DFT results

When a surface O atom (bonded to Si, and to C of the adsorbate; 2.1 Å below the adsorbate-free surface's top heavy atom) beside reacted butanal (inserted into a surface Si-O bond) on a-SiO₂ with OH coverage of 4.1 nm⁻² (coverage = 0.69/nm2) is calculated with r²SCAN on r²SCAN+rVV10 geometries (remark: one small patch, and a learned potential made the glass; the surface is metastable, as it has a lower form; other products may be lower), the atoms-in-molecules (AIM) charge on O in the ground state is -1.40 e and the Bader charge on O in the core-hole state, including the charge of the hole is -0.79 e.